We ran r2SCAN meta-GGA on an O atom (neighbours Ga at 1.84 Å (which has 4 O), Ga at 1.89 Å (3 O), Ga at 1.94 Å (5 O); 2.78 Å from the defect) at an O vacancy (charge +1; the missing O was bonded to 3 Ga; nearest metals Ga at 1.6 Å, Ga at 2.3 Å, Ga at 2.5 Å, Ga at 2.9 Å and Ga at 3.3 Å) in gallium zinc oxide (amorphous, 5 Ga per 1 Zn) (remark: not checked against measurements; a learned potential made the glass; it may ionize in a larger cell; this form is never the stable one in HSE06) and found that its ¹⁷O Fermi contact term is -70.6 MHz, its principal ¹⁷O hyperfine coupling constant of smallest magnitude is -64.4 MHz, its oxygen-17 principal hyperfine parameter A of intermediate magnitude is -64.7 MHz and its principal value of A(¹⁷O) with the largest magnitude is -82.7 MHz.
We ran scalar-relativistic r2SCAN on an isolated neutral N–Mo atom pair (lowest-lying state found, central collision (b = 0), energy in the centre-of-mass frame) (remark: not checked against measurements) and found that its distance of closest approach r0 at E = 1 eV is 1.278 Å, its distance of closest approach r0 at E = 3 eV is 1.240 Å, its distance of closest approach r0 at E = 10 eV is 1.148 Å, its distance of closest approach r0 at E = 30 eV is 1.008 Å, its distance of closest approach r0 at E = 100 eV is 0.817 Å and its distance of closest approach r0 at E = 300 eV is 0.627 Å.
We ran rev-vdW-DF2 + harmonic transition-state theory on diffusion of subsurface F toward the Si-terminated Mo3Si(110) surface (1.5 F/nm², subsurface (≤ 2.15 Å deep) → surface, most stable site of each) (remark: not checked against measurements; the saddle leads to a state with a displaced host atom) and found that its common logarithm of the first-order rate constant (s⁻¹) at 200 °C is 11.7, its common logarithm of the first-order rate constant (s⁻¹) at 300 °C is 11.9 and its common logarithm of the first-order rate constant (s⁻¹) at 400 °C is 12.1.
When a Ge atom (bonded to 4 Si at 2.39 to 2.41 Å; 1.7 Å into the Si0.5Ge0.5 from the Si0.5Ge0.5/SiO2 interface at the channel's upper face) in a stack of HfO2/SiO2 on strained Si0.5Ge0.5(001) with the in-plane lattice constant of Si is calculated with HSE06 hybrid DFT (remark: one small model of the interface; the alloy is an ordered stand-in), the ground-state intrinsic atomic orbital (IAO) charge on the germanium atom is -0.26 e.
We ran r2SCAN + T-matrix and Boltzmann transport on P on Be's site in wurtzite BeO (P63mc) (charge +3, no free-carrier scattering, 1e20 defects/cm³) (remark: this method missed its lab check on dopants that give free carriers; the defect's scattering is probably a little low) and found that its average rate of phonon scattering by defects at 3 THz is 1.1 ns⁻¹, its average rate of phonon scattering by defects at 4 THz is 4.4 ns⁻¹, its average rate of phonon scattering by defects at 6 THz is 51 ns⁻¹, its average rate of phonon scattering by defects at 8 THz is 260 ns⁻¹, its average rate of phonon scattering by defects at 12 THz is 190 ns⁻¹ and its average rate of phonon scattering by defects at 16 THz is 190 ns⁻¹.
When the Vac_O–H_i complex in wurtzite zinc(II) oxide (P63mc, No. 186) (μ_tot(q = +2) = 1 μB, μ_tot(q = +1) = 0 μB, q = +1 in a metastable atomic configuration) is calculated with HSE06 hybrid DFT (remark: one charge is never the lowest (negative U); the pair isn't bound at some charges), the (+/2+) double donor level above the valence band is 0.85 eV and the (+/2+) double donor level below the conduction band is 1.70 eV.
When a shorted capacitor of polar (Pca21) Hf0.5Zr0.5O2 (001) between Mo(110) electrodes (8 cation planes thick, ordered alloy, bcc Mo strained to fit the film, abrupt single-domain model, polarization counted from cubic fluorite, with 1/2 O removed for each outermost cation at its top interface, polarized toward the top interface) is calculated with TASK on r2SCAN+rVV10 geometries (remark: not checked against measurements), the out-of-plane electric field in the film (negative when opposite to the polarization) is -3.9 MV/cm.
When the fragmentation of adsorbed Co(CO)2(NO) into Co(CO)(NO) and CO adspecies on Si-terminated CoSi2(111) is calculated with harmonic transition-state theory on RPBE//rev-vdW-DF2 (remark: no saddle, as the path falls straight to the products; a reactant or product has no intact minimum), the lg(k_rev/s⁻¹) at 300 °C, site-normalised, unit coverages is 5.1.
We ran r2SCAN ΔSCF on r2SCAN+rVV10 geometries on a Si atom (in Cl2Si; bonded to 2 Cl, and to O and Ir of the surface) of reacted Si2Cl6 (split into Cl2Si (on Ir and O), Cl3OSi (with O from the slab, on Ir) and Cl (on Ir)) on Ir(111), with a quarter layer of O in fcc hollows (2×2) (coverage 0.98 per nm²) (remark: not checked against measurements; other products may be lower) and found that its vacuum-referenced Si 2p3/2 binding-energy shift (work function of the adsorbate-free surface added) vs. gas-phase Si2Cl6 (Si bonded to 3 Cl and Si) is -2.00 eV, its initial-state component of the Si 2p3/2 binding-energy shift with respect to Si bonded to 3 Cl and another Si in the free Si2Cl6 molecule (vacuum-referenced by adding the adsorbate-free surface's work function) is 0.12 eV and its final-state contribution to the Si 2p3/2 core-level shift relative to Si bonded to 3 Cl and Si in gas-phase Si2Cl6 after adding the work function of the adsorbate-free surface is -2.12 eV.
When MoO2Br2 adsorbed on bare Pt(111) slab (A = 1.07 nm², P = 10 Pa) is calculated with transition-state theory on optB88-vdW//r2SCAN+rVV10 (remark: not checked against measurements; its electronic state is in doubt; the adsorbed molecule has a nearly broken bond), the base-10 logarithm of the equilibrium fractional coverage of the intact adsorbate at 250 °C, without reactions is -0.1.
When the reaction [C6H5S]* + HfCp(NMe2)3 → NMe2* + [C6H5S]Hf(C5H5)(NMe2)2 (HfCp(NMe2)3 = (cyclopentadienyl)tris(dimethylamido)hafnium) at a full inhibitor layer of benzenethiol (bound by PhSH → C6H5S* + ½ H2; 5.4 per nm²) on bare Cu(111) slab (A = 1.48 nm², P = 10 Pa) is calculated with transition-state theory on optB88-vdW//r2SCAN+rVV10 (remark: not checked against measurements; a surface atom is drawn up, over an unknown barrier; an inhibitor lifts off the surface, over an unknown barrier; from a constrained structure, not a true saddle; with estimated vibrations), the activation energy for reaction out of the adsorbed state from the Arrhenius equation at 250 °C is 1.32 eV, the log k (base 10, k in s⁻¹) for the surface reaction from the adsorbed state at 250 °C is 0.0, the decadic logarithm of the reverse reaction rate constant, k in s⁻¹, at 250 °C is 7.3 and the log10 of the forward turnover frequency in s⁻¹ at 250 °C, neglecting the reverse reaction is -7.5.
We ran r2SCAN+rVV10 on the reaction SiH2(g) + Cl* → SiH2Cl* (insertion in a surface bond) at a surface Ge atom on Ge(110) surface with Cl termination (slab model with a 1.36 nm² lateral cell) (remark: a structure isn't fully relaxed; includes the strain of a crowded layer) and found that its ZPE(adsorbed state before reaction) − ZPE(separated reactants) is 0.08 eV and its ΔZPE of reaction (separated reactants → product) is 0.19 eV.
When the point defect La_Sn in rutile stannic oxide is calculated with r2SCAN with HSE06 band edges + a polaron self-interaction correction (remark: this method missed its lab check on levels), the ZPL energy for electron capture by the 0 charge state is 1.90 eV, the structural relaxation energy after a defect of charge 0 captures an electron is 1.09 eV, the ⟨ħω⟩ (e⁻ capture, initial q = 0) is 57 meV, the S (Huang–Rhys, lower bound) for e⁻ capture at q = 0 is 19.2, the classical electron capture barrier for charge state 0 is 0.15 eV and the full width at half maximum of the emission band at 300 K for electron capture at charge 0 is 0.65 eV.
When gaseous BH3(PH3) is calculated with PBE0-D3(BJ), the molecular dipole is 3.94 D, the highest occupied molecular orbital eigenvalue, ε_HOMO is -8.63 eV, the calculated HOMO–LUMO gap is 8.11 eV, the vibrational zero-point energy is 148.6 kJ mol⁻¹, the standard-state entropy at 298 K is 259 J/(mol K) and the ω of the strongest IR band (harmonic) is 2544 cm-1.
We ran HSE06 hybrid DFT on one N atom replacing one O atom in amorphous In-Zn oxide (In:Zn atomic ratio 1:1) (O site, d(O–Zn) = 1.97, 1.98, 2.02 Å and d(O–In) = 2.21 Å in the defect-free cell) (remark: a learned potential made the glass; not checked against measurements, and a related check on crystals missed; a single hole may be bound too weakly; one site in one model) and found that its effective electron correlation energy (U) is -0.21 eV.
When cubic Ir3Sn7 (Im-3m, No. 229) (r2SCAN-relaxed structure) is calculated with LAK + Boltzmann transport with a constant mean free path (remark: not checked against measurements; its Fermi surface is small, so slight doping could change this greatly), the three-axis average of the transverse orbital MR at a field-mean free path product of 100 T nm is 6.3 %, the three-axis average of the transverse orbital MR at a field-mean free path product of 1000 T nm is 360 %, the ordinary (orbital) longitudinal magnetoresistance averaged over three axes at a field–mean-free-path product of 100 T nm is 0.50 % and the ordinary (orbital) longitudinal magnetoresistance averaged over three axes at a field–mean-free-path product of 1000 T nm is 3.2 %.